Calculations on a 2D form of Sb2SeTe2 with HSE06@PBE yield a calculated smallest direct gap of 1.194 eV.